DFT results

low-cristobalite SiO2 (101) facet terminated by single silanols at 4.9/nm², O atom (in C6H15O6Si; bonded to C and O) of the adsorbed product of the step O-Si(OEt)3* + O3 → O-Si(OEt)2(OCHMe-OOOH)* (earlier: Si(OEt)4 binds at O-H and loses OEt as EtOH), 0.61 nm⁻² coverage
functional: r2SCAN+rVV10
remark: the product may have lower forms
oxygen–carbon bond length: 1.41 Å
d_O-O: 1.47 Å
height along the surface normal, measured from the adsorbate-free slab's topmost heavy atom: 1.5 Å